Q: What does LDA give for CdHg2Se2Te [Cmc21] (remark: doubtful: it includes the strain energy of another functional's geometry)?
A: The formation energy per atom is -0.25 eV/atom.

Task: estimate the LAK result for Ba4Zn4P2BiSbO2 [P1] (remark: doubtful: it includes the strain energy of another functional's geometry).
Answer: formation energy per atom -1.23 eV/atom

Task: estimate the PBEsol result for AgAlSe2 [Pna21, no. 33].
Answer: formation energy per atom -0.57 eV/atom

Q: What does r²SCAN+rVV10+SOC give for NaCdAs [Pnma, no. 62] (remark: doubtful: it includes the strain energy of another functional's geometry)?
A: The formation energy per atom is -0.49 eV/atom.

Task: estimate the HSE06 result for SrGeN2 [P21/c, no. 14] (remark: doubtful).
Answer: formation energy per atom -0.56 eV/atom

Task: estimate the SevenNet-0+D3(BJ) (machine-learned potential) result for Zn3Sb2O6 [P21/c, no. 14].
Answer: formation energy per atom -1.40 eV/atom

Task: estimate the rev-vdW-DF2 result for CuBr2 [C2/m, no. 12].
Answer: formation energy per atom -0.51 eV/atom
In experiments on it, the formation enthalpy is -34 kcal/mol (298 K).

Task: estimate the MS-B86bl result for Ga4Al4N7As [Cm, no. 8] (remark: doubtful: it includes the strain energy of another functional's geometry).
Answer: formation energy per atom -0.58 eV/atom

Task: estimate the r²SCAN result for SrNiH6 [R-3m, no. 166].
Answer: formation energy per atom -0.33 eV/atom

Task: estimate the rVV10 result for In3Ga3STe5 [Cm, no. 8].
Answer: formation energy per atom -0.35 eV/atom

Task: estimate the rev-vdW-DF2 result for YPt2Al [R-3m, no. 166] (remark: doubtful: it includes the strain energy of another functional's geometry).
Answer: formation energy per atom -1.12 eV/atom

Task: estimate the PET-OMat-S (machine-learned potential) result for Nb4AgAu3In4 [Imm2].
Answer: formation energy per atom 0.04 eV/atom

Q: What does PBEsol give for CaMg5InGa [C2/c, no. 15]?
A: The formation energy per atom is -0.17 eV/atom.

Task: estimate the N12 result for Sc2SbBi [Pbcm, no. 57] (remark: doubtful: it includes the strain energy of another functional's geometry).
Answer: formation energy per atom -0.70 eV/atom

Q: What does HSE06 give for Zr6AuAg [I4/mmm, no. 139] (remark: doubtful: it includes the strain energy of another functional's geometry)?
A: The formation energy per atom is -0.18 eV/atom.

Task: estimate the r²SCAN result for Sr2Sc2CuAgTe6 [Amm2, no. 38].
Answer: formation energy per atom -1.30 eV/atom